r²SCAN+rVV10 run on α-cristobalite SiO2(101) slab terminated by 4.9 single Si–OH groups per nm² of surface, etch step (*O)3SiCl + HF(g) + H2O(g) → (*O)3SiF + HCl(g) + H2O(g) (HF replacing Cl, with H2O as the proton's relay), periodic slab with a lateral area of 1.63 nm² (remark: this method missed its lab check on barriers) finished: E_a (from the adsorbed state) = 0.99 eV, transition-state energy minus the sum of the isolated reactant energies = -0.32 eV, largest forward energy span between any two states of the reaction profile, including desorption = 1.14 eV
hybrid DFT (HSE06) run on alpha-Al2O3 [R-3c], Si on Al's site next to a vacancy of O, charge -2, spin 1/2, about C1 symmetry, nucleus: O with 4 Al at 1.84 to 2.16 Å, 3.29 Å from the atom with the most spin finished: ¹⁷O principal hyperfine coupling constant (smallest in magnitude) = -26.4 MHz, intermediate-magnitude principal value of the ¹⁷O hyperfine tensor = -26.4 MHz, ¹⁷O principal hyperfine coupling constant (largest in magnitude) = -34.7 MHz, A_iso^core(¹⁷O) = 1.61 MHz
r²SCAN with semicore states run on amorphous oxide with a metal composition of In:Ga:Zn = 1:3:2, O atom (bonded to 2 Ga and 1 Zn at 1.84 to 1.96 Å), no defects, quench #2 (remark: such values missed their lab check; a learned potential made the glass) finished: ¹⁷O quadrupole coupling constant (C_Q) = 5.59 MHz
DFT (r2SCAN) run on ZrSi2 [Cmcm], Zr–Si vacancy pair (remark: not checked against measurements; a lower path may exist) finished: migration volume ΔV_m along [001] = 0.4 Å3, effective attempt frequency from the Vineyard formula, c direction = 81 THz, magnitude of the imaginary frequency at the saddle point along c = 3.3 THz